First-principles data

We ran r²SCAN+rVV10 on trigonal Cd$_2$I$_3$ [P$\bar{3}$m1, No. 164] and found that its E$_{form}$ is -0.62 eV atom⁻¹.

When Al31Sn2Sb15As16 [P1] is calculated with HSEsol, the E$_{form}$ is -0.39 eV atom⁻¹.